Mg2Zr in P-3m1 / r2SCAN meta-GGA / magnetic moment per atom 0.00 μ_B/atom
Y3AlN in Pm-3m / r2SCAN meta-GGA / magnetic moment per atom 0.00 μ_B/atom
Ca4HfN4 in P-1 / r2SCAN meta-GGA / modulus of rigidity 45 GPa / modulus of elasticity in tension 115 GPa
monoclinic In$_{2}$(CN$_{2}$)$_{3}$ (13$\bar{1}$) in C2/m / r2SCAN+rVV10 / surface energy σ 0.55 J m-2
monoclinic Sc$_{18}$Zr$_{6}$TaAl$_{15}$C$_{32}$ in Cm / r2SCAN meta-GGA / formation energy per atom -0.64 eV per atom
monoclinic SnS in P2$_{1}$/c, NM calculation / r2SCAN+rVV10 / crystallographic density D$_{x}$ 5.03 g/cc / crystal binding energy relative to isolated atoms 3.78 eV per atom; vs lab value: SnS (Pnma): cohesive energy = 3.53 eV per atom (heats of formation); SnS (orthorhombic, Pnma): density = 5.08 g/cm³
hexagonal ScB$_{3}$O$_{6}$ in P6$_{3}$/m / r2SCAN meta-GGA / magnetic moment per atom 0.00 μ_B/atom
tetragonal PdCu$_{6}$Au$_{5}$ (001) in P4/mmm, slab: large / RPBE (remark: relaxed again to a c axis 7% longer than its try's) / RPBE adsorption energy of O 2.77 eV / OOH adsorption energy (RPBE) 4.48 eV / RPBE adsorption energy of O relative to that of OOH -1.71 eV